First-principles data

* gas-phase dissociation V(NtBu)H3⁻ → V(NtBu)H2 + H⁻: ωB97M-V//ωB97X-D3(BJ) (remark: not checked against measurements; unsure, as CCSD(T) disagrees; the double hybrid and the other functionals disagree) dissociation energy at 0 K 3.29 eV